{"compound": "Mg-Ti-Au-Ag compound MgTiAuAg", "space_group": "F-43m, cubic", "system": "(110) surface plane, film thickness 6.8 Å", "method": "r2SCAN", "average distance from each atom to its closest neighbor [Å]": 2.715, "vertical distance between the film's topmost and bottommost nuclei [Å]": 4.873, "minimum nearest-neighbour distance [Å]": 2.624}
{"compound": "Hf-Fe-Ga compound HfFe6Ga6", "space_group": "Immm, orthorhombic", "system": "neutral missing gallium atom (site 2 of 3), 26 atoms/cell", "method": "PBEsol+DMFT", "largest paramagnetic-state d-shell local moment at long times [μ_B]": 1.690, "maximum instantaneous local moment of a d shell [μ_B]": 2.285}